DFT results

Within r2SCAN meta-GGA, tetragonal KLiFe₂P₂ [P4mm, tetragonal] is found to have an electrons per atom (filled shells, K 3p) of 6.0, a band centre from the Fermi level (filled shells, K 3p) of -15.32 eV, an electrons per atom (filled shells, Fe 3d) of 6.8, a band centre from the Fermi level (filled shells, Fe 3d) of -2.89 eV, an electrons per atom (filled shells, P 3p) of 4.3 and a band centre from the Fermi level (filled shells, P 3p) of -3.68 eV.
Within r2SCAN meta-GGA, trigonal TaV₈W₃ [P3m1, trigonal] is found to have an electrons per atom (filled shells, Ta 5d) of 4.0, a band centre from the Fermi level (filled shells, Ta 5d) of -2.06 eV, an electrons per atom (filled shells, V 3d) of 4.0, a band centre from the Fermi level (filled shells, V 3d) of -1.76 eV, an electrons per atom (filled shells, W 5d) of 4.9 and a band centre from the Fermi level (filled shells, W 5d) of -2.29 eV.
Within r2SCAN meta-GGA, orthorhombic BeThN₂ [Cmcm, orthorhombic] is found to have an electrons per atom (filled shells, Th 6d) of 1.6, a band centre from the valence band top (filled shells, Th 6d) of -3.37 eV, an electrons per atom (filled shells, Th 5f) of 0.6, a band centre from the valence band top (filled shells, Th 5f) of -2.26 eV, an electrons per atom (filled shells, N 2p) of 4.0 and a band centre from the valence band top (filled shells, N 2p) of -2.84 eV.
tetragonal MoNi₁₅Al₄ [P4/mmm, tetragonal] was studied in r2SCAN meta-GGA, where its electrons per atom (filled shells, Mo 4d) equals 5.4, its band centre from the Fermi level (filled shells, Mo 4d) equals -3.91 eV, its electrons per atom (filled shells, Ni 3d) equals 8.8, its band centre from the Fermi level (filled shells, Ni 3d) equals -2.15 eV, its electrons per atom (filled shells, Al 3p) equals 2.4 and its band centre from the Fermi level (filled shells, Al 3p) equals -4.36 eV.
Within r2SCAN+rVV10, orthorhombic LiCeUSe₄ [Imma, orthorhombic] is found to have an electrons per atom (filled shells, Se 4p) of 4.6 and a band centre from the valence band top (filled shells, Se 4p) of -2.78 eV.
Within r2SCAN+rVV10, triclinic C₁₃H₁₃ClN₂O [P-1, triclinic] is found to have an electrons per atom (filled shells, C 2p) of 2.7, a band centre from the valence band top (filled shells, C 2p) of -5.17 eV, an electrons per atom (filled shells, H 1s) of 0.6, a band centre from the valence band top (filled shells, H 1s) of -6.50 eV, an electrons per atom (filled shells, O 2p) of 5.0 and a band centre from the valence band top (filled shells, O 2p) of -4.46 eV.
Within r2SCAN+rVV10, trigonal Hg₃ZrO₂F₆ [P-3m1, trigonal] is found to have an electrons per atom (filled shells, Hg 5d) of 9.8, a band centre from the valence band top (filled shells, Hg 5d) of -4.44 eV, an electrons per atom (filled shells, Zr 4d) of 1.5, a band centre from the valence band top (filled shells, Zr 4d) of -3.96 eV, an electrons per atom (filled shells, O 2p) of 5.1 and a band centre from the valence band top (filled shells, O 2p) of -2.46 eV.
monoclinic NH₄Sm(C₂O₄)(SO₄)·H₂O [P2₁/c, monoclinic] was studied in r2SCAN+rVV10, where its electrons per atom (filled shells, N 2p) equals 4.2, its band centre from the valence band top (filled shells, N 2p) equals -7.00 eV, its electrons per atom (filled shells, H 1s) equals 0.4, its band centre from the valence band top (filled shells, H 1s) equals -7.14 eV, its electrons per atom (filled shells, Sm 5d) equals 1.2 and its band centre from the valence band top (filled shells, Sm 5d) equals -4.01 eV.
Within r2SCAN meta-GGA, orthorhombic Hf₂Rh₅Pt [Pbam, orthorhombic] is found to have an electrons per atom (filled shells, Hf 5d) of 2.9, a band centre from the Fermi level (filled shells, Hf 5d) of -3.01 eV, an electrons per atom (filled shells, Rh 4d) of 8.2, a band centre from the Fermi level (filled shells, Rh 4d) of -2.63 eV, an electrons per atom (filled shells, Pt 5d) of 8.8 and a band centre from the Fermi level (filled shells, Pt 5d) of -3.80 eV.
tetragonal CaAg₂AlS₄ [I-42m, tetragonal] was studied in r2SCAN meta-GGA, where its electrons per atom (filled shells, Ag 4d) equals 9.7, its band centre from the Fermi level (filled shells, Ag 4d) equals -4.05 eV, its electrons per atom (filled shells, Al 3p) equals 1.7, its electrons per atom (filled shells, S 3p) equals 4.9 and its band centre from the Fermi level (filled shells, S 3p) equals -3.02 eV.
tetragonal K₂CdBr₂F₂ [I4/mmm, tetragonal] was studied in r2SCAN+rVV10, where its electrons per atom (filled shells, F 2p) equals 5.8 and its band centre from the valence band top (filled shells, F 2p) equals -2.71 eV.
Within r2SCAN meta-GGA, La6NiIn2 [P-62m] is found to have an electrons per atom (filled shells, In 5s) of 1.2, a band centre from the Fermi level (filled shells, In 5s) of -5.23 eV, an electrons per atom (filled shells, In 5p) of 2.1 and a band centre from the Fermi level (filled shells, In 5p) of -1.24 eV.